First-principles data

Compound & System & Method & Remark & Result \\
\hline
pristine Ru(0001) & reaction Ir(acac)3 → C15H20IrO6* + H* (by C-H scission; Ir(acac)3 = tris(acetylacetonato)iridium), lateral cell area: 1.57 nm² & r2SCAN+rVV10 & - & qB(reacting Ru, TS) from Bader charge analysis 0.06 e; qB(reacting C, TS) from Bader charge analysis -0.09 e; qB(reacting H, TS) from Bader charge analysis -0.03 e \\
pristine Cu(111) & reaction RuO4 → RuO3* + O* at a full inhibitor layer of isopropanol (bound by iPrOH → C3H7O* + ½ H2; 3.4 per nm²), lateral cell area: 1.48 nm² & r2SCAN+rVV10 & the inhibitors move aside, over an unknown barrier & qB(reacting Ru, TS) from Bader charge analysis 1.53 e; qB(reacting O, TS) from Bader charge analysis -1.05 e \\
amorphous Al2O3 with 7.2 OH per nm², carrying the product of O-H* + RuCpEt(CO)2 → O-RuEt(CO)2* + CpH & reaction RuEt(CO)2* + H2 → RuH(CO)2* + C2H6, lateral cell area: 1.11 nm² & r2SCAN+rVV10 & one patch of a glass that a learned potential made; the precursor's own reaction is doubtful; the slab has a lower form & qB(reacting Ru, TS) from Bader charge analysis 1.05 e; qB(reacting C, TS) from Bader charge analysis -0.18 e \\
native-oxide model for ruthenium consisting of a disordered RuO2 layer on Ru(0001) with 3.8 OH per square nanometre & reaction MoO2Br2 → MoO2Br* + Br*, lateral cell area: 1.57 nm² & r2SCAN+rVV10 & one patch of a glass that a learned potential made; the saddle may be that of another motion & qB(reacting Ru, TS) from Bader charge analysis 1.19 e; qB(reacting O, TS) from Bader charge analysis -0.85 e; qB(reacting Mo, TS) from Bader charge analysis 2.47 e; qB(reacting Br, TS) from Bader charge analysis -0.38 e \\
pristine Pt(111) & reaction Ru(tmm)(CO)3 → Ru(tmm)(CO)2* + CO* (Ru(tmm)(CO)3 = tricarbonyl(trimethylenemethane)ruthenium) at a full inhibitor layer of pyridine (bound by pyridine → C5H4N* + ½ H2; 4.2 per nm²), less one molecule per cell,, lateral cell area: 1.67 nm² & r2SCAN+rVV10 & the inhibitors move aside, over an unknown barrier & qB(reacting Ru, TS) from Bader charge analysis 0.79 e; qB(reacting C, TS) from Bader charge analysis 0.68 e \\
amorphous MoO3 with 4.1 OH per nm² (a model of molybdenum's native oxide), carrying the product of O-H* + Ru(acac)2(CO)2 → O-Ru(acac)(CO)2* + Hacac & reaction Ru(acac)(CO)2* + H2 → RuH(CO)2* + Hacac, lateral cell area: 1.46 nm² & r2SCAN+rVV10 & one patch of a glass that a learned potential made; the precursor's own reaction is doubtful & qB(reacting Ru, TS) from Bader charge analysis 1.43 e \\
bare (010) surface plane of NiSi (Pnma indexing, shortest cell edge along b) & reaction Ru(EtCp)2 → Ru(EtCp)* + EtCp* (Ru(EtCp)2 = bis(ethylcyclopentadienyl)ruthenium), lateral cell area: 1.13 nm² & r2SCAN+rVV10 & crowded by its periodic images; the slab has a lower form & qB(reacting Ru, TS) from Bader charge analysis -0.02 e \\